| Formula | System | Functional | Remark | Scatter (1σ) of the core-level Ga 2p binding-energy shift (over 11 sites where that is Ga) [eV] | Scatter (1σ) of the core-level Zn 2p binding-energy shift (over 11 sites where that is Zn) [eV] |
|---|---|---|---|---|---|
| InGaZnO₄ (amorphous, low density, 5.24 g/cm³) | metal with a share of the trapped electrons at an O vacancy holding one H (charge -1; with two electrons trapped on metals) | HSE06 ΔSCF on r2SCAN geometries | not checked against measurements; a learned potential made the glass; some sites may ionize in a larger cell; most sites are probably less stable than at charge +1 | 0.28 | 0.36 |